Compound  Symmetry  System  Theory  Remark  Result
Ge  Fd-3m  in shear on (111) along [11-2], other stresses relaxed  r²SCAN  not checked against measurements  shear strain (engineering) at peak stress 31.5 %
B20 PtAl  P213  -  RPBE + Boltzmann transport  the same calculation in r2SCAN missed its lab check  resistivity due to electron-phonon scattering at 295 K 24.9 μΩ cm; resistivity due to electron-phonon scattering at 373 K 31.3 μΩ cm; resistivity due to electron-phonon scattering at 673 K 54.2 μΩ cm